Simulation summary

r2SCAN+rVV10//rev-vdW-DF2 gives the reaction Ni(Me-amd)2* → Ni(Me-amd)* + Me-amd* on Al/Ni-terminated NiAl(110) precovered with 21.9 Ni per nm² (1.64 nm² cell, Me-amd: N,N'-dimethylacetamidinate) (remark: the same calculation in rev-vdW-DF2 missed its lab check on clean surfaces' barriers; may include the slab's own magnetism; DFT didn't follow the whole path) an energy of the transition state relative to the gas-phase reactant of -4.78 eV.
r2SCAN+rVV10//rev-vdW-DF2 gives the reaction CH3CH2OH* → CH3CH2O* + H* on Rh(111) precovered with 1.3 hfac per nm² (1.57 nm² cell, hfac: hexafluoroacetylacetonate) (remark: the same calculation in rev-vdW-DF2 missed its lab check on clean surfaces' barriers; any barrier to entering the layer is left out; the slab's lower magnetic state isn't used) an energy of the transition state relative to the gas-phase reactant of -0.25 eV.
RPBE//rev-vdW-DF2 gives SiH3Cl* → SiH2Cl* + H* over Si-terminated TaSi2(10-12) in the presence of 7.9 CH3 per nm² (1.53 nm² cell) (remark: the layer has a lower arrangement that the search missed; the surface itself rearranges; any barrier to entering the layer is left out) an energy of the transition state relative to the gas-phase reactant of 0.96 eV.
RPBE//rev-vdW-DF2 gives the reaction Al(CH3)2Cl* → Al(CH3)Cl* + CH3* on Al-terminated RuAl(100) precovered with 2.5 (EtCp) per nm² (1.61 nm² cell) (remark: the barrier may be too high, as the path starts above the reactants' lowest state; the saddle has no imaginary mode on a rigid slab; the layer rearranges into a higher form than its reference, and a lower one may exist; the search may have missed a lower arrangement of the layer) an energy of the transition state relative to the gas-phase reactant of 2.14 eV.
RPBE//rev-vdW-DF2 gives the reaction Ru(cymene)(chd)* → Ru(cymene)* + chd* on Ru(0001) precovered with 5.0 O per nm² (1.59 nm² cell, chd: 1,3-cyclohexadiene, cymene: p-cymene) (remark: the barrier may be too high, as the path starts above the reactants' lowest state; the path may rise further; any barrier to entering the layer is left out; only an estimate, as no saddle converged) an energy of the transition state relative to the gas-phase reactant of 2.77 eV.
RPBE//rev-vdW-DF2 gives the reaction Sc(acac)3* → Sc(CH3C(O)CHC(CH2)O)(acac)2* + H* on Al/Sc-terminated Al3Sc(111) precovered with 10.3 Sc per nm² (2.03 nm² cell, acac: acetylacetonate) (remark: the surface itself rearranges) an energy of the transition state relative to the gas-phase reactant of -5.74 eV.
RPBE//rev-vdW-DF2 gives CH3CH2I* → C2H5* + I* on Ir(111) already carrying 7.8 × 10¹⁴ Cl adatoms/cm² (1.03 nm² cell) (remark: the barrier may be too high, as the path starts above the reactants' lowest state; the layer rearranges into a higher form than its reference, and a lower one may exist; the search may have missed a lower arrangement of the layer; a lower path, on which other bonds change too, may exist) an energy of the transition state relative to the gas-phase reactant of 2.92 eV and an energy of the transition state less that on the clean surface, both relative to the gas of 2.79 eV.
RPBE//rev-vdW-DF2 predicts that the reaction SiHCl3* → SiCl3* + H* on Si-terminated NiSi2(111) precovered with 15.6 Si per nm² (1.15 nm² cell) has an energy of the transition state relative to the gas-phase reactant of 1.19 eV and an energy of the transition state less that on the clean surface, both relative to the gas of 0.30 eV.
optB88-vdW//rev-vdW-DF2 gives NbF5* → NbF4* + F* on Si-terminated NbSi2(10-12) with 13.7 Si/nm² preadsorbed (1.53 nm² cell) (remark: the same calculation in rev-vdW-DF2 missed its lab check on clean surfaces' barriers; the layer has a lower arrangement that the search missed) an energy of the transition state relative to the gas-phase reactant of -0.94 eV and an energy of the transition state less that on the clean surface, both relative to the gas of -0.17 eV.
RPBE//rev-vdW-DF2 predicts that the reaction TaH3Cp2* → TaH3(Cp)* + (Cp)* on N-terminated ε-TaN(10-11) (remark: it probably has a faster way to split) has an energy of the transition state relative to the gas-phase reactant of -0.91 eV.
RPBE//rev-vdW-DF2 predicts that the reaction NiCp2* → Ni(cyclo[CCHCHCHCH])(Cp)* + H* on Ni/Si-terminated NiSi(111) precovered with 3.9 I per nm² (1.54 nm² cell) (remark: any barrier to entering the layer is left out) has an energy of the transition state relative to the gas-phase reactant of 1.38 eV.
r2SCAN+rVV10//rev-vdW-DF2 predicts that the reaction MoCp2Cl2* → Mo(cyclo[CCHCHCHCH])CpCl2* + H* on Mo(110) precovered with 1.7 (Cp) per nm² (1.75 nm² cell) (remark: the same calculation in rev-vdW-DF2 missed its lab check on clean surfaces' barriers; the barrier may be too low, as DFT didn't follow the whole path; any barrier to entering the layer is left out) has an energy of the transition state relative to the gas-phase reactant of -2.61 eV.
RPBE//rev-vdW-DF2 gives the reaction Co(iPr-amd)2* → Co(CH3CH(CH3)NC(CH3)NC(CH3)CH3)(iPr-amd)* + H* on Co/Si-terminated CoSi(100) precovered with 1.9 N(CH3)2 per nm² (1.56 nm² cell, iPr-amd: N,N'-diisopropylacetamidinate) (remark: the barrier may be far too high, as the path may not begin at the reactant's lowest pose; may be bound too weakly, as this method favours another spin) an energy of the transition state relative to the gas-phase reactant of 4.79 eV and an energy of the transition state less that on the clean surface, both relative to the gas of 4.21 eV.
RPBE//rev-vdW-DF2 predicts that the reaction Si2H6* → 2 SiH3* on Si-terminated tetragonal MoSi2(112) precovered with 1.8 C6H6 per nm² (1.65 nm² cell) has an energy of the transition state relative to the gas-phase reactant of 1.51 eV.
optB88-vdW//rev-vdW-DF2 predicts that the reaction TiCpCl3* → TiCpCl2* + Cl* on Al-terminated γ-TiAl(110) precovered with 17.5 Al per nm² (1.37 nm² cell) (remark: the same calculation in rev-vdW-DF2 missed its lab check on clean surfaces' barriers) has an energy of the transition state relative to the gas-phase reactant of -1.26 eV.
RPBE//rev-vdW-DF2 predicts that decomposition of RuCl2(CO)3* to RuCl(CO)3* + Cl* on Ru/Si-terminated RuSi(110) in the CsCl structure type, preloaded with 4.1 I/nm² (0.97 nm² cell) (remark: any barrier to entering the layer is left out) has an energy of the transition state relative to the gas-phase reactant of 0.69 eV.